DFT results

1. AuCu<sub>5</sub>Sn<sub>6</sub> [C2/m], -1.5% (010) biaxial strain: PBE density of states within about 0.4 eV of the Fermi energy 0.383 states/eV per atom, energy difference ΔE with respect to the unstrained lattice 3.854 meV per atom, mean in-plane stress σ<sub>∥</sub> (positive = tensile) -1.924 GPa
2. K<sub>2</sub>SnF<sub>4</sub> [I4/mmm]: MACE-MPA-0 (machine-learned potential) min. optical phonon freq. at Γ (imag. as negative) -159.7 1/cm
3. TaW<sub>3</sub>C<sub>2</sub> [P6<sub>3</sub>/mmc], -2.25% (10-10) biaxial strain: PBE density of states within about 0.4 eV of the Fermi energy 0.668 states/eV per atom
4. VSeTe, two-dimensional crystal, isotropic in-plane strain of -1%: PBEsol EA 5.18 eV
5. Ba<sub>2</sub>AgSb [Fm-3m], (110) plane strained biaxially by +1%, remaining dimensions unchanged: MACE-MPA-0 (machine-learned potential) energy difference ΔE with respect to the unstrained lattice 1.456 meV per atom, mean in-plane stress σ<sub>∥</sub> (positive = tensile) 0.613 GPa
6. SrVBi<sub>2</sub> [I4/mmm]: PBEsol average volume per atom 29.0 Å3/atom
7. Sc<sub>2</sub>GaAlO<sub>6</sub> [P-6m2]: r2SCAN average volume per atom 10.7 Å3/atom
8. ordered Al<sub>0.5</sub>Ga<sub>0.5</sub>P [P3m1], -1% (0001) biaxial strain: PBE+D4 average electron effective mass 0.29 m_0
9. IrCo<sub>3</sub>Si<sub>8</sub> [Cmmm]: LDA average volume per atom 12.9 Å3/atom
10. O6 Ru1 Sn1 Sr2 [I4/m, No. 87]: r2SCAN largest local spin magnetic moment μ<sub>spin</sub> 1.149 Bohr magnetons
11. MnS [F-43m], pressure: 2 GPa: PBE net spin moment 2.44 μB/atom
12. HfZrSnS<sub>6</sub> [P3m1], -1% (0001) biaxial strain: LDA calculated bandgap 0.60 eV
13. CuBr, two-dimensional crystal: GFN1-xTB (tight binding) calculated bandgap 3.13 eV
14. Cd<sub>3</sub>Zn<sub>3</sub>SSe<sub>5</sub> [P3m1]: RPBE formation enthalpy -0.66 eV per atom
15. In [C2/m]: PBE mass per unit volume 6.914 g cm⁻³, average nearest-neighbour interatomic distance 3.128 Å, a 3.237 Å, b-axis lattice constant 5.701 Å, unit-cell parameter c 3.128 Å, lattice parameter β (conventional cell) 107.2 degrees [lab value: In (I4/mmm): density = 7.362 g/cm³ (printed as specific gravity)]
16. Mn<sub>6</sub>Zn<sub>2</sub>BN [P4/mmm]: HSE06 calculated bandgap 0.00 eV